amorphous In-Zn mixed oxide with a molar In-to-Zn ratio of 2:1, Zn atom (bonded to 4 O at 1.93 to 1.99 Å), defect-free, quenched sample 8 by LAK on r2SCAN geometries (remark: such values missed their lab check; a learned potential made the glass) => ⁶⁷Zn NMR quadrupolar coupling parameter C_Q -15.3 MHz
amorphous Ga-Zn mixed oxide with a molar Ga-to-Zn ratio of 1:1, Zn atom (bonded to 5 O at 1.95 to 2.30 Å), defect-free, quenched sample 4 by r2SCAN with semicore states (remark: such values missed their lab check; a learned potential made the glass) => ⁶⁷Zn NMR quadrupolar coupling parameter C_Q 33.2 MHz
amorphous Ga-Zn mixed oxide with a molar Ga-to-Zn ratio of 1:2, Zn atom (bonded to 4 O at 1.91 to 2.06 Å) (the highest in coupling of 3 such), defect-free, quenched sample 4 by r2SCAN with semicore states (remark: such values missed their lab check; a learned potential made the glass) => ⁶⁷Zn NMR quadrupolar coupling parameter C_Q 22.0 MHz
amorphous In-Ga-Zn oxide (In:Ga:Zn = 1:2:1), Zn atom (bonded to 4 O at 1.88 to 2.11 Å), defect-free, quenched sample 8 by LAK on r2SCAN geometries (remark: such values missed their lab check; a learned potential made the glass; the sign means little, as η is near 1) => ⁶⁷Zn NMR quadrupolar coupling parameter C_Q 24.1 MHz
amorphous In-Zn oxide (In:Zn = 1:5), Zn atom (with a share of the trapped electrons; neighbours O at 1.94, 1.97 and 2.01 Å; nearest metal In at 2.50 Å; 3.86 Å from the defect) at interstitial H (charge -1; as a hydroxyl; nearest metals Zn at 2.5 Å, Zn at 2.6 Å, Zn at 2.6 Å, Zn at 2.7 Å and In at 2.7 Å) by HSE06 on r2SCAN geometries (remark: such values missed their lab check; a learned potential made the glass; it may ionize in a larger cell; metals trap two of the electrons, and in HSE06 such forms are almost never as stable as charge +1; includes a lasting rearrangement of the glass; the sign means little, as η is near 1) => ⁶⁷Zn NMR quadrupolar coupling parameter C_Q 12.8 MHz, electric-field-gradient (EFG) asymmetry η 0.98
a-InGaZnO (In:Ga:Zn = 5:1:6), Zn atom (bonded to 4 O; 2.27 Å from the defect) at interstitial H (charge -1; as a hydroxyl; nearest metals Zn at 2.3 Å, Zn at 2.4 Å, Zn at 2.5 Å, In at 2.9 Å and Zn at 2.9 Å) by DFT-r2SCAN (remark: such values missed their lab check; a learned potential made the glass; it may ionize in a larger cell; metals trap two of the electrons, and in HSE06 such forms are almost never as stable as charge +1; includes a lasting rearrangement of the glass) => ⁶⁷Zn NMR quadrupolar coupling parameter C_Q 8.3 MHz, electric-field-gradient (EFG) asymmetry η 0.32
a-InGaZnO (In:Ga:Zn = 2:1:3), Zn atom (bonded to 4 O; 3.88 Å from the defect) at an O vacancy (charge 0; the missing O was bonded to 1 Ga and 2 Zn; nearest metals Ga at 1.4 Å, Zn at 1.5 Å, Zn at 2.1 Å, Zn at 3.1 Å and In at 3.5 Å) by HSE06 on r2SCAN geometries (remark: such values missed their lab check; a learned potential made the glass) => ⁶⁷Zn NMR quadrupolar coupling parameter C_Q 13.9 MHz
a-InGaZnO (In:Ga:Zn = 2:1:2), Zn atom (bonded to 5 O; 3.69 Å from the defect) at an O vacancy (charge 0; the missing O was bonded to 1 Ga and 3 Zn; nearest metals Zn at 1.2 Å, Ga at 1.9 Å, Zn at 2.3 Å, Zn at 2.6 Å and Zn at 3.6 Å) by HSE06 on r2SCAN geometries (remark: such values missed their lab check; a learned potential made the glass) => ⁶⁷Zn NMR quadrupolar coupling parameter C_Q 4.2 MHz
amorphous Ga-Zn mixed oxide with a molar Ga-to-Zn ratio of 2:1, Zn atom (bonded to 4 O; 3.21 Å from the defect) at an O vacancy holding two H (charge +2; as one H on metal and a hydroxyl; the missing O was bonded to 2 Ga and 1 Zn; nearest metals Ga at 1.8 Å, Ga at 1.9 Å, Zn at 3.2 Å, Ga at 3.4 Å and Ga at 3.5 Å) by LAK on r2SCAN geometries (remark: such values missed their lab check; a learned potential made the glass; the sign means little, as η is near 1) => ⁶⁷Zn NMR quadrupolar coupling parameter C_Q 11.7 MHz
a-InGaZnO (In:Ga:Zn = 1:1:4), Zn atom (bonded to 5 O; to 4 O without the defect; 2.73 Å from the defect) at interstitial H (charge -1; as a hydroxyl; nearest metals Zn at 2.5 Å, Zn at 2.5 Å, In at 2.7 Å, Zn at 2.7 Å and Zn at 2.8 Å) by HSE06 on r2SCAN geometries (remark: such values missed their lab check; a learned potential made the glass; metals trap two of the electrons, and in HSE06 such forms are almost never as stable as charge +1; includes a lasting rearrangement of the glass) => ⁶⁷Zn NMR quadrupolar coupling parameter C_Q 18.1 MHz
amorphous In-Zn mixed oxide with a molar In-to-Zn ratio of 1:2, Zn atom (with a share of the trapped electrons; neighbours O at 2.00, 2.08 and 2.24 Å; nearest metal Zn at 2.44 Å; 1.53 Å from the defect) at an O vacancy (charge 0; the missing O was bonded to 3 Zn; nearest metals Zn at 1.5 Å, Zn at 1.7 Å, Zn at 1.7 Å, Zn at 2.9 Å and Zn at 3.2 Å) by LAK on r2SCAN geometries (remark: such values missed their lab check; a learned potential made the glass; the sign means little, as η is near 1) => ⁶⁷Zn NMR quadrupolar coupling parameter C_Q -22.0 MHz, electric-field-gradient (EFG) asymmetry η 0.94
amorphous Ga-Zn mixed oxide with a molar Ga-to-Zn ratio of 1:5, Zn atom (bonded to 4 O; 3.31 Å from the defect) at an O vacancy holding one H (charge -1; as H on metal; the missing O was bonded to 1 Ga and 3 Zn; nearest metals Ga at 1.7 Å, Zn at 1.8 Å, Zn at 2.3 Å, Zn at 2.6 Å and Zn at 3.1 Å) by DFT-r2SCAN (remark: such values missed their lab check; a learned potential made the glass; it may ionize in a larger cell; metals trap two of the electrons, and in HSE06 such forms are almost never as stable as charge +1) => ⁶⁷Zn NMR quadrupolar coupling parameter C_Q 14.9 MHz, electric-field-gradient (EFG) asymmetry η 0.77
amorphous In-Zn mixed oxide with a molar In-to-Zn ratio of 1:3, Zn atom (bonded to 5 O; 3.82 Å from the defect) at an O vacancy holding one H (charge -1; as H on metal; the missing O was bonded to 1 In and 3 Zn; nearest metals Zn at 1.9 Å, Zn at 2.0 Å, Zn at 2.1 Å, In at 2.2 Å and Zn at 3.1 Å) by HSE06 on r2SCAN geometries (remark: such values missed their lab check; a learned potential made the glass; it may ionize in a larger cell; metals trap two of the electrons, and in HSE06 such forms are almost never as stable as charge +1) => ⁶⁷Zn NMR quadrupolar coupling parameter C_Q 25.2 MHz
amorphous In-Zn mixed oxide with a molar In-to-Zn ratio of 5:1, Zn atom (bonded to 4 O; 2.70 Å from the defect) at an O vacancy holding one H (charge -1; as H on metal; the missing O was bonded to 3 In; nearest metals In at 1.7 Å, In at 1.9 Å, In at 2.3 Å, Zn at 3.0 Å and In at 3.8 Å) by LAK on r2SCAN geometries (remark: such values missed their lab check; a learned potential made the glass; it may ionize in a larger cell; metals trap two of the electrons, and in HSE06 such forms are almost never as stable as charge +1) => ⁶⁷Zn NMR quadrupolar coupling parameter C_Q -22.8 MHz
amorphous In-Ga-Zn oxide (In:Ga:Zn = 4:2:3), Zn atom (with a share of the trapped electrons; neighbours O at 1.94 and 2.05 Å; H at 1.69 Å; nearest metal Ga at 2.46 Å; 1.45 Å from the defect) at an O vacancy with one H 2.2 Å away (charge -1; as H on metal; the missing O was bonded to 1 In, 1 Ga and 2 Zn; the metals nearest to the vacant site are Zn at 1.4 Å, Ga at 1.5 Å, Zn at 2.0 Å, In at 2.4 Å and Zn at 3.4 Å) by DFT-r2SCAN (remark: such values missed their lab check; a learned potential made the glass; it may ionize in a larger cell; metals trap two of the electrons, and in HSE06 such forms are almost never as stable as charge +1) => ⁶⁷Zn NMR quadrupolar coupling parameter C_Q 11.5 MHz, electric-field-gradient (EFG) asymmetry η 0.64
a-InGaZnO (In:Ga:Zn = 3:1:2), Zn atom (neighbours O at 1.95, 1.96 and 2.03 Å; H at 1.63 Å; nearest metal Ga at 2.90 Å; 1.63 Å from the defect) at an O vacancy holding one H (charge -1; as H on metal; the missing O was bonded to 1 In and 2 Zn; nearest metals Zn at 1.8 Å, Zn at 2.0 Å, In at 2.1 Å, In at 3.3 Å and Ga at 3.4 Å) by HSE06 on r2SCAN geometries (remark: such values missed their lab check; a learned potential made the glass; it may ionize in a larger cell; metals trap two of the electrons, and in HSE06 such forms are almost never as stable as charge +1) => ⁶⁷Zn NMR quadrupolar coupling parameter C_Q 9.6 MHz, electric-field-gradient (EFG) asymmetry η 0.53
amorphous InGaZnO4 (cooled at 3 K/ps), Zn atom (bonded to 4 O; 3.30 Å from the defect) at an O vacancy holding two H (charge 0; as two H on metals; the missing O was bonded to 2 In and 2 Zn; nearest metals In at 2.0 Å, Zn at 2.0 Å, Zn at 2.2 Å, In at 2.7 Å and Ga at 3.3 Å) by DFT-r2SCAN (remark: such values missed their lab check; a learned potential made the glass) => ⁶⁷Zn NMR quadrupolar coupling parameter C_Q -17.2 MHz, electric-field-gradient (EFG) asymmetry η 0.61
a-InGaZnO (In:Ga:Zn = 1:3:6), Zn atom (bonded to 4 O; 3.18 Å from the defect) at an O vacancy (charge +2; the missing O was bonded to 1 Ga and 3 Zn; nearest metals Zn at 2.3 Å, Zn at 2.5 Å, Zn at 2.6 Å, Ga at 2.8 Å and Zn at 3.2 Å) by HSE06 on r2SCAN geometries (remark: such values missed their lab check; a learned potential made the glass; includes a lasting rearrangement of the glass; the sign means little, as η is near 1) => ⁶⁷Zn NMR quadrupolar coupling parameter C_Q 23.4 MHz
amorphous In-Zn mixed oxide with a molar In-to-Zn ratio of 1:1, Zn atom (bonded to 4 O; 3.02 Å from the defect) at an O vacancy holding one H (charge -1; as H on metal; the missing O was bonded to 1 In and 2 Zn; nearest metals Zn at 1.7 Å, Zn at 1.9 Å, In at 2.1 Å, Zn at 3.3 Å and Zn at 3.5 Å) by LAK on r2SCAN geometries (remark: such values missed their lab check; a learned potential made the glass; it may ionize in a larger cell; metals trap two of the electrons, and in HSE06 such forms are almost never as stable as charge +1) => ⁶⁷Zn NMR quadrupolar coupling parameter C_Q 26.4 MHz
amorphous In-Ga-Zn oxide (In:Ga:Zn = 10:1:1), Zn atom (bonded to 4 O; 3.69 Å from the defect) at interstitial H (charge -1; as H on metal; nearest metals In at 1.9 Å, In at 2.2 Å, Ga at 2.9 Å, Zn at 2.9 Å and In at 3.1 Å) by HSE06 on r2SCAN geometries (remark: such values missed their lab check; a learned potential made the glass; usually not the lowest form at this charge) => ⁶⁷Zn NMR quadrupolar coupling parameter C_Q 18.0 MHz
amorphous In-Ga-Zn oxide (In:Ga:Zn = 1:1:2), Zn atom (bonded to 4 O at 1.86 to 2.09 Å), defect-free, quenched sample 7 by r2SCAN with semicore states (remark: such values missed their lab check; a learned potential made the glass) => ⁶⁷Zn NMR quadrupolar coupling parameter C_Q -29.9 MHz